First-principles data

bare monoclinic HfO2(-111), surface Hf atom (bonded to 5 O, and to Cl of the adsorbate; 0.9 Å below the adsorbate-free surface's top heavy atom; one of 2 alike) beside the adsorbed product of the step HfCl3* → HfCl2* + Cl* (earlier: HfCl4 dissociates at its bond to Cl), coverage 0.76 per nm² by r2SCAN on r2SCAN+rVV10 geometries (remark: the product may have lower forms) → Bader effective charge of hafnium in the ground state 2.60 e, Bader charge of Hf with the core hole (hole charge included) 2.71 e, initial-state Hf 4f7/2 CLS range over like atoms (max − min) 0.14 eV
(101)-oriented α-cristobalite SiO2 with a single-silanol surface concentration of 4.9 × 10¹⁴ cm⁻², Hf atom (in C6H20HfN3O3Zr; bonded to 2 O and 3 N) of the adsorbed product of the step Zr-O-H* + Hf(NMe2)4 → Zr-O-Hf(NMe2)3* + HNMe2 (earlier: ZrCl4 binds at O-H and loses Cl as HCl, then H2O replaces the grafted group's Cl with OH, releasing HCl (three times)), θ = 0.61 nm⁻² by r2SCAN on r2SCAN+rVV10 geometries (remark: the product may have lower forms) → Bader effective charge of hafnium in the ground state 2.42 e, Bader charge of Hf with the core hole (hole charge included) 2.45 e, adsorbate Bader electron gain in the core-hole state (overstates charge transfer) 0.11